r2SCAN meta-GGA run on β-gallium(III) oxide, C_O-Hf_Ga pair, charge -1, at a 6-fold site of Ga and a 4-fold site of O, C1 symmetry finished: mean distance from C to 2 Ga neighbours (for the defect's C) = 1.888 Å, net spin moment = 0 μB